DFT results

[hybrid DFT (HSE06)] Zn(SCN)2 (space group C2/m): computed minimum direct energy gap = 4.78 eV
[hybrid DFT (HSE06)] BiNiO(AsO4) (space group P-1): computed minimum direct energy gap = 4.37 eV, computed Eg^SOC = 4.24 eV
[hybrid DFT (HSE06)] AgCNO (space group Cmcm): computed minimum direct energy gap = 3.71 eV
[hybrid DFT (HSE06)] ZnInAlS4 (space group R3m): computed minimum direct energy gap = 1.72 eV